compound & case & functional & remark & result \\
\hline
clean W(110) & C atom (bonded to H, 2 C and Ru, and to W of the surface; one of 2 alike) of intact adsorbed RuCp2, coverage 0.88 per nm² & PBEsol ΔSCF on r²SCAN+rVV10 geometries & its lab check passed, but had no case like this; partly dissociated, with a bond stretched by over 18% & C 1s core-level binding energy (CLBE, Fermi-level reference, aligned to one measured peak) 284.48 eV \\
NH$_2$-terminated α-cristobalite SiO$_2$(101) (4.9 NH$_2$/nm²) & C atom (in C6H18N3Sn; bonded to 3 H and N; one of 6 alike) of the adsorbed product of the step N-H* + Sn(NMe2)4 → N-Sn(NMe2)3* + HNMe2, coverage 0.61 per nm² & PBEsol ΔSCF on r²SCAN+rVV10 geometries & its lab check passed, but had no case like this; one of several forms of this termination; the surface is metastable, as it has a lower form; the product may have lower forms & C 1s binding energy (referenced to the vacuum level of the adsorbate-free surface, calibrated to one measured line) 290.12 eV \\
Ir(111)-(2×2) with 0.25 ML of O in fcc sites & C atom (bonded to 2 H and 2 C) of intact adsorbed EtCOOH, coverage 0.98 per nm² & r²SCAN ΔSCF on r²SCAN+rVV10 geometries & its lab check passed, but had no case like this; at best metastable, as a reacted form is lower; the hole is probably overscreened in this small cell & C 1s core-level binding energy (CLBE, Fermi-level reference, aligned to one measured peak) 285.37 eV \\
bare Cu(111) & C atom (bonded to H, C and Co, and to 3 Cu of the surface) of intact adsorbed dicobalt hexacarbonyl tert-butylacetylene, coverage 0.67 per nm² & PBEsol ΔSCF on r²SCAN+rVV10 geometries & its lab check passed, but had no case like this; partly dissociated, with a bond stretched by over 18% & C 1s core-level binding energy (CLBE, Fermi-level reference, aligned to one measured peak) 283.62 eV \\
clean (001) face of TiSi$_2$ in the C54 structure & C atom (bonded to O and Co, and to 2 Si and Ti of the surface; one of 4 alike) of intact adsorbed dicobalt hexacarbonyl tert-butylacetylene, coverage 0.64 per nm² & PBEsol ΔSCF on r²SCAN+rVV10 geometries & its lab check passed, but had no case like this; the thin slab distorts; the surface is metastable, as it has a lower form; partly dissociated, with a bond stretched by over 18% & C 1s core-level binding energy (CLBE, Fermi-level reference, aligned to one measured peak) 284.76 eV \\
hydrogen-passivated Si(100)-2×1 surface with a single H on every dimer atom & C atom (in C5H12CuNO; bonded to 3 H and C) of the adsorbed product of the step Si-H* + Cu(dmap)2 → Si-Cu(dmap)* + Hdmap (dmap = 1-dimethylamino-2-propoxo), coverage 0.85 per nm² & HSE06 ΔSCF on r²SCAN+rVV10 geometries & its lab check passed, but had no case like this; the product may have lower forms & C 1s binding energy (referenced to the vacuum level of the adsorbate-free surface, calibrated to one measured line) 289.14 eV \\
clean Ta(110) & C atom (in CO; bonded to O, and to 4 Ta of the surface) of the adsorbed product of the step Mo(CO)6 → Mo(CO)5* + CO*, coverage 0.81 per nm² & RPBE ΔSCF on r²SCAN+rVV10 geometries & its lab check passed, but had no case like this; the product may have lower forms & C 1s core-level binding energy (CLBE, Fermi-level reference, aligned to one measured peak) 284.13 eV \\
monoclinic HfO$_2$(001) sandwiched between TaN(001) electrodes & added C atom (bonded to 1 Ta at 1.95 Å and 3 Hf at 2.19 to 2.37 Å; 2.2 Å into the monoclinic HfO2(001) from the electrode's outer plane) at C on O's site (2.2 Å into the monoclinic HfO2(001) from the electrode's outer plane) in a stack & PBEsol ΔSCF on r²SCAN geometries & atoms' shifts narrowly missed their lab check; one small model of the interface; the stack has a lower, rebuilt form; the oxide's binding energies are probably too high & C 1s XPS peak position in binding energy (E$_F$ = 0, calibrated to one measured peak) 282.08 eV \\
hydroxylated monoclinic ZrO2(-111), with 4.5 bridging OH per nm² & C atom (bonded to 2 H, O and C; one of 4 alike) of intact adsorbed Si(OEt)4, coverage 0.75 per nm² & PBEsol ΔSCF on r²SCAN+rVV10 geometries & its lab check passed, but had no case like this; a bond of the surface opens & C 1s binding energy (referenced to the vacuum level of the adsorbate-free surface, calibrated to one measured line) 291.35 eV \\
bare monoclinic HfO2(-111) & C atom (in C3H5O2; bonded to 3 H and C) of reacted EtCOOH (split into C3H5O2 (on Hf) and H (on O)), coverage 0.76 per nm² & PBEsol ΔSCF on r²SCAN+rVV10 geometries & its lab check passed, but had no case like this; other products may be lower & C 1s binding energy (referenced to the vacuum level of the adsorbate-free surface, calibrated to one measured line) 290.15 eV \\
chlorinated rutile TiO2(110), with 2.6 terminal Cl and 2.6 bridging Cl per nm² & C atom (bonded to 3 H and C) of intact adsorbed EtSH, coverage 0.87 per nm² & r²SCAN ΔSCF on r²SCAN+rVV10 geometries & its lab check passed, but had no case like this & C 1s binding energy (referenced to the vacuum level of the adsorbate-free surface, calibrated to one measured line) 290.68 eV \\
AlN(10-10) (clean surface) & C atom (bonded to 2 H, C and Al; one of 2 alike) of intact adsorbed AlEt3, coverage 1.08 per nm² & r²SCAN ΔSCF on r²SCAN+rVV10 geometries & its lab check passed, but had no case like this; partly dissociated, with a bond stretched by over 18%; at best metastable, as a reacted form is lower & C 1s binding energy (referenced to the vacuum level of the adsorbate-free surface, calibrated to one measured line) 288.58 eV \\
hydroxylated α-Al$_2$O$_3$(0001) surface with 15.3 bridging OH groups per nm² & C atom (in C4FeO4; bonded to O and Fe; C-O 1.15 Å, C-Fe 1.79 Å; one of 2 alike) of the adsorbed product of the step Fe(CO)5 → Fe(CO)4* + CO, coverage 0.73 per nm² & r²SCAN ΔSCF on r²SCAN+rVV10 geometries & its lab check passed, but had no case like this; the product may have lower forms; less sure, as electrons probably drifted into a level that the hole pulls down & C 1s binding energy (referenced to the vacuum level of the adsorbate-free surface, calibrated to one measured line) 291.79 eV \\
β-Si3N4(0001) with 6.0 NH2 and 6.0 NH per nm² & C atom (in C4H10O2Sb; bonded to 2 H, O and C; one of 2 alike) of the adsorbed product of the step N-H* + Sb(OEt)3 → N-Sb(OEt)2* + EtOH, coverage 0.67 per nm² & r²SCAN ΔSCF on r²SCAN+rVV10 geometries & its lab check passed, but had no case like this; the product may have lower forms; less sure, as electrons probably drifted into a level that the hole pulls down & C 1s binding energy (referenced to the vacuum level of the adsorbate-free surface, calibrated to one measured line) 290.09 eV \\
Si$_{0.5}$Ge$_{0.5}$(100)(2×1) surface with one hydrogen atom bonded to each end of every dimer & C atom (in C4H9O; bonded to O and 3 C) of reacted tBuOH (split into C4H9O (on Si) and H (on Ge)), coverage 0.82 per nm² & HSE06 ΔSCF on r²SCAN+rVV10 geometries & one random arrangement of the alloy; other products may be lower & C 1s binding energy (referenced to the vacuum level of the adsorbate-free surface, calibrated to one measured line) 291.42 eV \\
bare θ-TaN(0001), ending in Ta & C atom (in C5HF6O2; bonded to O and 2 C, and to Ta of the surface; one of 2 alike) of reacted hexafluoroacetylacetone (enol) (split into C5HF6O2 (on Ta) and H (on Ta)), coverage 1.12 per nm² & RPBE ΔSCF on r²SCAN+rVV10 geometries & its lab check passed, but had no case like this; the surface is metastable, as it has a lower form; other products may be lower & C 1s core-level binding energy (CLBE, Fermi-level reference, aligned to one measured peak) 285.20 eV \\
Ge(100)-(2×1), with one H on each dimer atom & C atom (in C2H6Ga; bonded to 3 H and Ga; one of 2 alike) of reacted GaMe3 (split into C2H6Ga (on Ge) and CH3 (on Ge)), coverage 0.78 per nm² & PBEsol ΔSCF on r²SCAN+rVV10 geometries & its lab check passed, but had no case like this; other products may be lower & C 1s binding energy (referenced to the vacuum level of the adsorbate-free surface, calibrated to one measured line) 288.64 eV \\
TiN(100) (clean surface) & C atom (in C4H10Al; bonded to 3 H and C; one of 2 alike) of the adsorbed product of the step AlEt3 → AlEt2* + Et*, coverage 0.86 per nm² & PBEsol ΔSCF on r²SCAN+rVV10 geometries & its lab check passed, but had no case like this; the product may have lower forms; the hole is probably overscreened in this small cell & C 1s core-level binding energy (CLBE, Fermi-level reference, aligned to one measured peak) 285.36 eV \\
clean Pd(111) & C atom (bonded to H, N and C, and to Pd of the surface; one of 2 alike) of intact adsorbed pyridine, coverage 0.95 per nm² & RPBE ΔSCF on r²SCAN+rVV10 geometries & its lab check passed, but had no case like this & C 1s core-level binding energy (CLBE, Fermi-level reference, aligned to one measured peak) 284.80 eV \\
hydroxyl-covered hexagonal La$_2$O$_3$(0001) bearing 10.0 OH groups per square nanometer & C atom (in CH4AlO; bonded to 3 H and Al) of the adsorbed product of the step O-AlMe2* + H2O → O-AlMe(OH)* + CH4 (earlier: AlMe3 monomer binds at O-H and loses Me as CH4), coverage 0.83 per nm² & HSE06 ΔSCF on r²SCAN+rVV10 geometries & its lab check passed, but had no case like this; one of several forms of this termination; the surface is metastable, as it has a lower form; the product may have lower forms; a little less sure, as it converged slowly & C 1s binding energy (referenced to the vacuum level of the adsorbate-free surface, calibrated to one measured line) 287.84 eV \\
bare Ti(0001) & C atom (in C2H5O; bonded to 3 H and C) of reacted EtOH (split into C2H5O (on Ti) and H (on Ti)), coverage 0.84 per nm² & r²SCAN ΔSCF on r²SCAN+rVV10 geometries & its lab check passed, but had no case like this; other products may be lower & C 1s core-level binding energy (CLBE, Fermi-level reference, aligned to one measured peak) 285.20 eV \\
hydroxylated (010) surface of β-Ga$_2$O$_3$ with OH densities of 5.8 nm⁻² (terminal) and 5.8 nm⁻² (bridging) & C atom (in C4H10GaO; bonded to 2 H, C and Ga) of the adsorbed product of the step O-GaEt2* + N2O → O-GaEt(OEt)* + N2 (earlier: GaEt3 binds at O-H and loses Et as C2H6), coverage 0.73 per nm² & HSE06 ΔSCF on r²SCAN+rVV10 geometries & its lab check passed, but had no case like this; the product may have lower forms & C 1s binding energy (referenced to the vacuum level of the adsorbate-free surface, calibrated to one measured line) 289.72 eV \\
Ru(0001) fully covered with fcc-site H & C atom (in C12H31MoN4, which has no bond to the surface; bonded to 3 H and C; one of 6 alike) of reacted Mo(NtBu)2(NMe2)2 (turned into C12H31MoN4 (with H from the slab, with no bond to the surface)), coverage 0.63 per nm² & PBEsol ΔSCF on r²SCAN+rVV10 geometries & its lab check passed, but had no case like this; other products may be lower; the hole is probably overscreened in this small cell; a charge-transfer final state, so the main line may lie higher & C 1s core-level binding energy (CLBE, Fermi-level reference, aligned to one measured peak) 285.84 eV \\
fluorinated w-ZnO(10-10), 11.9 F nm⁻² & C atom (bonded to H and 2 C; one of 5 alike) of intact adsorbed aniline, coverage 0.75 per nm² & r²SCAN ΔSCF on r²SCAN+rVV10 geometries & its lab check passed, but had no case like this; the surface is metastable, as it has a lower form; a bond of the surface opens & C 1s binding energy (referenced to the vacuum level of the adsorbate-free surface, calibrated to one measured line) 290.79 eV \\
(2×1)-reconstructed bare diamond(100) surface with unbuckled dimers & surface C atom (bonded to 3 C, and to Si of the adsorbate; 0.2 Å above the adsorbate-free surface's top heavy atom) beside reacted SiMe3(NMe2) (split into C4H12NSi (on C) and CH3 (on C)), coverage 0.99 per nm² & r²SCAN ΔSCF on r²SCAN+rVV10 geometries & its lab check passed, but had no case like this; other products may be lower & C 1s binding energy (referenced to the vacuum level of the adsorbate-free surface, calibrated to one measured line) 290.17 eV; binding energy offset of the carbon 1s photoemission peak from the substrate's own peak -0.79 eV; initial-state contribution to the C 1s core-level shift relative to the substrate peak -0.52 eV; final-state (screening) contribution to the C 1s binding energy shift from the substrate line -0.27 eV \\
bare (11-20) face of 4H-SiC & surface C atom (bonded to 3 Si, and to Si of the adsorbate; level with the adsorbate-free surface's top heavy atom) beside reacted SiH4 (split into SiH3 (on C) and H (on Si)), coverage 0.93 per nm² & PBEsol ΔSCF on r²SCAN+rVV10 geometries & its lab check passed, but had no case like this; other products may be lower & C 1s binding energy (referenced to the vacuum level of the adsorbate-free surface, calibrated to one measured line) 288.90 eV; binding energy offset of the carbon 1s photoemission peak from the substrate's own peak 0.79 eV \\
GaN(10-10) (clean surface) & C atom (bonded to O and Mo; one of 5 alike) of intact adsorbed Mo(CO)6, coverage 1.01 per nm² & PBEsol ΔSCF on r²SCAN+rVV10 geometries & its lab check passed, but had no case like this; less sure, as electrons probably drifted into a level that the hole pulls down & C 1s binding energy (referenced to the vacuum level of the adsorbate-free surface, calibrated to one measured line) 291.99 eV \\